r2SCAN predicts that YCr2Si2C (space group No. 123) has a logarithmic volume derivative of the magnetic moment of 2.02 and an inverse volume compressibility of 152 GPa. r2SCAN gives intermetallic HfMnGa5 (space group No. 123) a logarithmic volume derivative of the magnetic moment of 1.61 and an inverse volume compressibility of 95.0 GPa. r2SCAN gives cobalt ruthenium aluminum germanide (CoRuAlGe) (space group No. 216) a logarithmic volume derivative of the magnetic moment of 3.75 and an inverse volume compressibility of 201 GPa. r2SCAN gives Mn3Ga4 (space group C2/m) a logarithmic volume derivative of the magnetic moment of 1.02 and an inverse volume compressibility of 79.0 GPa.